- tetragonal AuMoV2(101) (space group P4/nmm), 9.0 Å film: DFT-PBEsol electronic DOS in a window of about ±0.2 eV centered on the Fermi energy 1.107 states/eV per atom
- Ni3Ga2Al (space group P4/mmm), (110) surface, 6.1 Å film: DFT-r2SCAN electronic DOS in a window of about ±0.2 eV centered on the Fermi energy 0.593 states/eV per atom
- rhombohedral AlPdMgBa(11-20) (space group R3m), 11.2 Å film: HSE12s electronic DOS in a window of about ±0.2 eV centered on the Fermi energy 0.659 states/eV per atom
- orthorhombic NiPt6Mn2(001) (space group Fmmm), 17.4 Å film: DFT (LDA) (remark: not the ground state) electronic DOS in a window of about ±0.2 eV centered on the Fermi energy 1.058 states/eV per atom, spin polarisation of the electronic states near the Fermi level 40.70 %, maximum site-projected spin moment 3.631 μB
- monoclinic W8Ta2Ti(001) (space group C2/m), 13.7 Å film: DFT-r2SCAN electronic DOS in a window of about ±0.2 eV centered on the Fermi energy 0.704 states/eV per atom
- orthorhombic Co3W (space group Pmmn): DFT-PBEsol electronic DOS in a window of about ±0.2 eV centered on the Fermi energy 0.873 states/eV per atom, spin polarisation of the electronic states near the Fermi level -16.31 %, maximum site-projected spin moment 0.626 μB
- tetragonal LaBa8(100) (space group I4/mmm), 12.6 Å film: DFT-HSE06 electronic DOS in a window of about ±0.2 eV centered on the Fermi energy 1.611 states/eV per atom
- L12 TiAl3 (space group Pm-3m): r2SCAN+rVV10 electronic DOS in a window of about ±0.2 eV centered on the Fermi energy 0.550 states/eV per atom, average vF 5.436 10⁵ m/s